Simulation summary

tetragonal germania, selenium at the oxygen position (SeO)
functional: r2SCAN
remark: this charge state isn't settled
net atomic charge of Se from Bader analysis, defect charge state +4: 1.08 e
net atomic charge of Se from Bader analysis, defect charge state +1: -0.26 e
net atomic charge of Se from Bader analysis, defect charge state 0: -0.57 e